DFT results

r²SCAN+rVV10 with HSE06 band edges run on Cu(111) on In2O3(01−12) (corundum structure) finished: electron barrier = -0.0308 eV
r²SCAN+rVV10 run on R3m MoS2(0001) on P6322 CaTa4O11(10-12) finished: work of separation = 0.385 J/m²